Calculated properties

Crystal  Space group  System  Method  Result
CuTeCl5  P-1  -  AMSET without the carriers' screening of phonons (r2SCAN's bands fitted to HSE06's, with spin-orbit coupling)  share of polar phonons in the pure crystal's scattering of electrons at 300 K 67 %; ratio of the best axis's peak power factor with electrons at 300 K by AMSET to the worst axis's at that doping 3.8; peak power factor with electrons at 300 K by AMSET along the best axis 1.7 μW/(cm K²); conductivity with 10¹⁹ electrons per cm³ at 300 K by AMSET 1 S/cm; mobility with 10¹⁹ electrons per cm³ at 300 K by AMSET 1 cm²/(V s)
LuInS2  R-3m  temperature: 300, bands: hse06, carriers: electrons, doping: 19  AMSET without the carriers' screening of phonons (r2SCAN's bands fitted to HSE06's, with spin-orbit coupling)  share of polar phonons in the pure crystal's scattering of electrons at 300 K 79 %; rate at which polar phonons scatter electrons in the pure crystal at 300 K 187.7 per ps; Seebeck coefficient with 10¹⁹ electrons per cm³ at 300 K by AMSET -339 μV/K
HgTe5  P3_221  temperature: 300, bands: hse06, carriers: electrons, doping: 19  AMSET without the carriers' screening of phonons (r2SCAN's bands fitted to HSE06's, with spin-orbit coupling)  share of polar phonons in the pure crystal's scattering of electrons at 300 K 81 %; rate at which polar phonons scatter electrons in the pure crystal at 300 K 35.9 per ps; conductivity with 10¹⁹ electrons per cm³ at 300 K by AMSET 68 S/cm; Seebeck coefficient with 10¹⁹ electrons per cm³ at 300 K by AMSET -354 μV/K
LiCuCl4  P2_1/c  -  AMSET without the carriers' screening of phonons (r2SCAN's bands fitted to HSE06's, with spin-orbit coupling)  share of polar phonons in the pure crystal's scattering of electrons at 300 K 99 %; ratio of the best axis's peak power factor with electrons at 300 K by AMSET to the worst axis's at that doping 4.6; peak power factor with electrons at 300 K by AMSET along the best axis 3.6 μW/(cm K²); conductivity with 10¹⁹ electrons per cm³ at 300 K by AMSET 14 S/cm; mobility with 10¹⁹ electrons per cm³ at 300 K by AMSET 9 cm²/(V s)